- Nb$_{3}$TiSi$_{2}$Sn$_{2}$ (space group P-3m1, trigonal), P-3m1-ordered, unlike-pair fraction 20%: MACE-MPA-0 (machine-learned potential) shear modulus (Hill average) 66.00 GPa, Young's modulus (Hill average) 168.6 GPa, highest zone-centre vibration of the computed cell 371.0 cm⁻¹, energy relative to the P3m1 order 0.099 meV/atom, Poisson's ratio (Hill average) 0.277, longitudinal speed of sound in a polycrystal 5.610 km/s
- B20 CrSi, (110) biaxial strain, ε = +1.5%: DFT (PBEsol) (remark: doubtful: the average over energy may be far from the value at the Fermi level itself, and can even change the other way) density of states within about 0.2 eV of the Fermi level 1.083 states/eV per atom
- Zr$_{2}$HfS$_{3}$Se$_{3}$ (space group R3, rhombohedral), -1% uniaxial deformation along [11-20]: HSE06+D3(BJ) computed band gap 1.23 eV
- Mn$_{2}$Ba$_{6}$N$_{6}$O (space group R-3, rhombohedral): DFT (PBEsol) (remark: doubtful) density of states within about 0.4 eV of the Fermi level 0.391 states/eV per atom